DFT results

We ran HSE06 hybrid DFT on PdCrSe$_{4}$ (P2/m) and found that its DOS near E$_{F}$ (about ±0.2 eV) is 0.275 states/eV per atom, its spin polarization near E$_{F}$ is 21.54 % and its max. atomic spin moment m$_{s}$ is 3.076 Bohr magnetons.
When NbRu2Al (P4/mmm) (-1% biaxial strain in the (100) plane) is calculated with DFT (PBEsol), the DOS near E$_{F}$ (about ±0.2 eV) is 0.313 states/eV per atom, the average v$_{F}$ is 4.447 10⁵ m/s, the strain energy per atom is 4.320 meV per atom and the average in-plane stress (tensile positive) is -4.505 GPa.